Simulation summary

GGA-PBEsol gives a (10-10) slab of CSi2 (P-3m1, no. 164) (slab thickness = 5.5 Å) a nearest-neighbor distance averaged over all atoms of 1.849 Å, a film thickness t from the outermost nuclear positions of 5.578 Å and a minimum distance between any two atoms of 1.822 Å. PBE+D3(BJ) gives a sheet of Pt3Se4S2 (R3) (2 layers) a nearest-neighbor distance averaged over all atoms of 2.459 Å, a thickness d from the bottommost to the topmost atom of 7.605 Å and an average spacing between neighboring layers of 4.930 Å. GGA-PBE predicts that the (110) surface of NiAs2 (Fm-3m) (8.3 Å film) has a nearest-neighbor distance averaged over all atoms of 2.426 Å, a film thickness t from the outermost nuclear positions of 6.337 Å and a minimum distance between any two atoms of 2.360 Å. PBE+D3(BJ) predicts that an atomically thin sheet of MoS4W (Pm, no. 6) (2 ML) has a nearest-neighbor distance averaged over all atoms of 2.403 Å, a thickness d from the bottommost to the topmost atom of 9.184 Å and an average spacing between neighboring layers of 6.043 Å. GGA-PBEsol predicts that the (110) surface of rock-salt PbSe (Fm-3m) (10.8 Å film) has a nearest-neighbor distance averaged over all atoms of 2.941 Å, a film thickness t from the outermost nuclear positions of 8.459 Å and a minimum distance between any two atoms of 2.903 Å. GGA-PBEsol gives the (100) surface of Co3Pd (Imm2) (6.4 Å film) a nearest-neighbor distance averaged over all atoms of 2.386 Å, a film thickness t from the outermost nuclear positions of 5.457 Å and a minimum distance between any two atoms of 2.327 Å. GGA-PBE predicts that a (001) slab of Mo4W3 (C2/m, no. 12) (slab thickness = 10.5 Å) has a nearest-neighbor distance averaged over all atoms of 2.634 Å, a film thickness t from the outermost nuclear positions of 9.333 Å and a minimum distance between any two atoms of 2.574 Å. GGA-PBEsol predicts that a (001) slab of Al2Ga2GeO8 (C2/m, no. 12) (slab thickness = 7.6 Å) has a nearest-neighbor distance averaged over all atoms of 1.819 Å, a film thickness t from the outermost nuclear positions of 6.912 Å and a minimum distance between any two atoms of 1.746 Å.